Q: What does DFT (PBEsol) give for neutral Zn on the Cd site (site 2 of 2) in ZnCdSeTe (I2₁2₁2₁) (32 atoms per supercell, pure elements as reference)?
A: The formation enthalpy is -0.08 eV.

Task: estimate the HSE06 hybrid DFT result for a neutral Mo vacancy in Cu2MoSe4 (I-42m) (35-atom cell, from the pure elements) (remark: doubtful: it includes the strain energy of another functional's geometry).
Answer: formation enthalpy 3.60 eV

Q: What does PET-OMat-S (machine-learned potential) give for neutral Ca on the Ba site in BiCuCaBaO₅ (P4mm) (36 atoms per supercell, pure elements as reference)?
A: The formation enthalpy is 0.12 eV.

Task: estimate the HSE06 hybrid DFT result for a neutral Ca vacancy defect in Cu₄PdCa₂Ge₃ (P4̄m2) (30 atoms per supercell, pure elements as reference) (remark: doubtful: it includes the strain energy of another functional's geometry).
Answer: formation enthalpy 3.55 eV

Q: What does OFR2 give for a neutral Sc vacancy defect in ScCaSb (P4/nmm) (24 atoms per supercell, pure elements as reference) (remark: doubtful: it includes the strain energy of another functional's geometry)?
A: The formation enthalpy is 1.08 eV.

Q: What does AM05 give for a neutral Ti vacancy defect in TiLu₂MgO₆ (P2₁/c) (40 atoms per supercell, pure elements as reference) (remark: doubtful: it includes the strain energy of another functional's geometry)?
A: The formation enthalpy is 15.49 eV.

Q: What does r2SCAN+rVV10 give for neutral Ta on the Co site in CoFeTaTi (F4̄3m) (32 atoms per supercell, pure elements as reference) (remark: doubtful: it includes the strain energy of another functional's geometry)?
A: The formation enthalpy is 1.51 eV.

Q: What does MACE-MPA-0 (machine-learned potential) give for a neutral Si vacancy (next to 1 Mo, 5 Si and 4 W) in W4MoSi10 (Immm) (30-atom cell, from the pure elements)?
A: The formation enthalpy is 2.01 eV.

Q: What does DFT-LDA give for a neutral Ni vacancy defect (next to 3 In, 5 Ni and 3 Sn) in SnIn₂Ni₆Sb (P6̄m2) (30 atoms per supercell, pure elements as reference) (remark: doubtful: it includes the strain energy of another functional's geometry)?
A: The formation enthalpy is 0.83 eV.

Q: What does DFT (PBEsol) give for a neutral Al vacancy defect (site 1 of 2) in Al₂Ga₃ScN₆ (R3) (48 atoms per supercell, pure elements as reference)?
A: The formation enthalpy is 9.39 eV.

Task: estimate the PET-OMAD-S (machine-learned potential) result for a neutral S vacancy defect (site 4 of 4) in Cd₂MgS₂Se (Cm) (36 atoms per supercell, pure elements as reference).
Answer: formation enthalpy 3.06 eV

Task: estimate the DFT (PBEsol) result for a neutral N vacancy defect in Al₂Ti₅C₂N (R3̄m) (40 atoms per supercell, pure elements as reference).
Answer: formation enthalpy 5.01 eV